{"formula": "lithium hexahydridoplatinate(IV)", "sg": "Fm-3m", "case": "(111) slab, 7.6-Å-thick slab", "xc": "TASK", "ionization potential [eV]": 6.63}
{"formula": "CaAuSb", "sg": "P63mc", "case": "(10-10) surface, 16.1 Å film", "xc": "SG4", "ionization potential [eV]": 3.83}
{"formula": "BaCoTaO5", "sg": "C2/c", "case": "(010) surface, 9.5 Å film", "xc": "GGA-PBEsol", "ionization potential [eV]": 5.06}
{"formula": "Ga2SnI6", "sg": "R3", "case": "two-dimensional crystal, layer count 4", "xc": "LDA", "ionization potential [eV]": 5.95}